Computed values

Crystal	System	Theory	Remark	Solute segregation energy, referenced to a substitutional site in bulk RuAl (negative values favour segregation) [eV]
RuAl (CsCl prototype), Σ3 (112)[1-10] symmetric tilt grain boundary, P on Ru site	substituting on the most compressed Ru site, one solute atom per 0.87 nm²	DFT (r2SCAN)	not checked against measurements; the host has moments that may be an artifact	0.32